Simulation summary

Within DFT-r2SCAN, orthorhombic SrRa₃Se₄ (space group Cmmm) is found to have a static relative permittivity of 12.7. cubic rubidium hexabromotitanate(IV) (Rb₂TiBr₆) (space group Fm-3m) was studied in DFT (LDA), where its average ε_∞ equals 4.281, its orientationally averaged refractive index in the long-wavelength limit equals 2.069 and its refractive index difference n_e − n_o equals 0.000.